Calculated properties

Within RPBE, AlInZn3O6 (R3m) is found to have a calculated minimum direct energy gap of 1.690 eV.